First-principles data

## tetragonal MgZnCuInS4 in I-4, no. 82, under +2.25% shear between [001] and [110]
DFT-PBEsol results
remark: doubtful
εs: 10

## AcBr2I in Cmcm
DFT-PBEsol results
εs: 10